First-principles data

Compound, Symmetry, Method, Remark, ΔEf [eV per atom]
rhombohedral Cr3Cu2S8Ta, R-3m, SevenNet-0 (machine-learned potential), not the ground state, -0.74